First-principles data

Formula; Space group; Theory; Effective electron mass at 23° to the [101] direction [m0]; Electron mass transverse to that direction [m0]
As₂FeRuV₂; Pm; r²SCAN; 0.57; 0.56